Calculated properties

| Crystal | Symmetry | Theory | Computed smallest direct gap [eV] |
|---|---|---|---|
| ordered PbS0.75Se0.25 | No. 65 | DFT-PBEsol | 0.325 |